Simulation summary

| Crystal | Symmetry | Theory | Shear modulus [GPa] | Tensile modulus [GPa] |
|---|---|---|---|---|
| MAX-phase Sc2GaC | - | r2SCAN meta-GGA | 56 | 139 |
| Y2CoAl8 | P4/mmm, #123 | r2SCAN meta-GGA | 76 | 179 |
| Nb4VO12 | P1 | r²SCAN+U | 57 | 142 |
| MgNi3Si2 | Imm2, #44 | DFT (PBEsol) | 67 | 176 |
| BaCu2Se2 | Pnma, #62 | r2SCAN meta-GGA | 31 | 79 |
| A15 V3Ge | - | r2SCAN meta-GGA | 67 | 181 |
| Ba2EuNbO6 | C2/m, #12 | r2SCAN meta-GGA | 47 | 127 |
| rocksalt ErAs | - | r2SCAN meta-GGA | 62 | 149 |
| TaNi9Sb2 | P4/mmm, #123 | r2SCAN meta-GGA | 84 | 221 |
| Sc2Zn3 | I4/mmm | r2SCAN meta-GGA | 36 | 95 |
| Zr3ON | R-3, #148 | r2SCAN meta-GGA | 112 | 283 |
| Y4Pd3Ga16 | P4/mmm | r2SCAN meta-GGA | 46 | 119 |
| CaMgAu | Pnma | r2SCAN meta-GGA | 23 | 60 |
| Dy2Fe14Al3 | R3m, #160 | r2SCAN meta-GGA | 62 | 158 |
| Tb3ReB7 | Cmcm, #63 | r2SCAN meta-GGA | 142 | 336 |
| TaNb2C3 | C2/m, #12 | r2SCAN meta-GGA | 220 | 537 |